Computed values

With r²SCAN, we obtain for HfLi$_2$O$_3$ (space group C2/c) (partner: Li(110)) a work of adhesion to Li(110) by r2SCAN of 0.93 J/m², a wetting ratio with Li(110) by r2SCAN of 0.92 and an energy of the interface with Li(110) by r2SCAN of 0.62 J/m².